Calculated properties

Bi$_4$S$_4$ICl$_3$ (Pm, no. 6); PBEsol+D3(BJ) (remark: doubtful: it includes the strain energy of another functional's geometry); mixing energy relative to BiSCl and BiSI in the Pnma structure 9.138 meV/atom